Computed values

PBEsol gives PbFeBe4 [F-43m] (remark: without LO-TO splitting) a highest zone-center phonon of 681 cm⁻¹.
GW (G0W0@HSE06) predicts that NaNbWO6 [P-421m] (+1% biaxial strain in the (001) plane, other dimensions held) has a theoretical band gap of 4.32 eV.
GW (G0W0@r2SCAN) gives ordered Cd0.5Zn0.5Se0.875Te0.125 [P3m1] a theoretical smallest direct gap of 0.866 eV.
PBEsol predicts that ordered Mg0.125Cd0.875S0.625Se0.375 [P3m1] has a volume of 25.8 Å³ per atom.